Compound, Space group, System, Functional, Remark, Result
rutile SnO₂, -, zinc–zinc defect pair (Zn_Sn–Zn_Sn), DFT-HSE06, the host may rearrange around Zn_Sn–Zn_Sn(-1), net spin moment (charge -1) 1 μB
molysite (FeCl₃), No. 148, "(10-17) surface plane, Cl termination above Cl and Fe, from the bulk band edges", DFT-HSE06, -, electron affinity 5.8 eV